Simulation summary

Li4PtO4 in I4/m by DFT-HSE06 (remark: doubtful: it relaxed to a cell whose proportions differ from the given one's by over 8%; without LO-TO splitting) → maximum zone-center phonon frequency (no LO-TO splitting) 710 cm-1
RhCoNi2Pt2 in Cm by MACE-MPA-0 (machine-learned potential) (remark: without LO-TO splitting) → maximum zone-center phonon frequency (no LO-TO splitting) 248 cm-1
VNi in Pmma by SevenNet-0 (machine-learned potential) (remark: without LO-TO splitting) → maximum zone-center phonon frequency (no LO-TO splitting) 240 cm-1
BeHgPbSe4 in I-4 by DFT-PBEsol (remark: without LO-TO splitting) → maximum zone-center phonon frequency (no LO-TO splitting) 499 cm-1